Calculated properties

| Compound | Case | Functional | Remark | ΔE_mix vs. isostructural 2D Sn2SSe and 2D Sn2TeSe [meV/atom] |
|---|---|---|---|---|
| Sn8TeS3Se4 | sheet | PET-OMAD-S (machine-learned potential) | doubtful: the cell and its end members may not have kept one structure | 0.178 |